Simulation summary

## tetragonal Li$_{2}$ICl in P4/mmm
PBEsol results
remark: doubtful: the cell and its end members may not have kept one structure
ΔH$_{mix}$ relative to LiCl (Fm$\bar{3}$m) and LiI (Fm$\bar{3}$m): 79.15 meV atom⁻¹

## cubic Li$_{8}$ICl$_{7}$ in Fm$\bar{3}$m
SevenNet-0 (machine-learned potential) results
ΔH$_{mix}$ relative to LiCl (Fm$\bar{3}$m) and LiI (Fm$\bar{3}$m): 31.41 meV atom⁻¹

## cubic Li$_{4}$I$_{3}$Cl in Pm$\bar{3}$m
PBEsol results
remark: doubtful: the cell and its end members may not have kept one structure
ΔH$_{mix}$ relative to LiCl (Fm$\bar{3}$m) and LiI (Fm$\bar{3}$m): 52.95 meV atom⁻¹

## cubic Li$_{8}$I$_{7}$Cl in Fm$\bar{3}$m
r²SCAN results
remark: doubtful: the cell and its end members may not have kept one structure
ΔH$_{mix}$ relative to LiCl (Fm$\bar{3}$m) and LiI (Fm$\bar{3}$m): 26.63 meV atom⁻¹